Crystal, Symmetry, Theory, Remark, ΔEf [eV per atom]
Hg₂Zn₆S₅Se₃, No. 156, hybrid DFT (HSE06), doubtful: it includes the strain energy of another functional's geometry, -0.74
YbWF₆, No. 225, hybrid DFT (HSE06), -, -2.82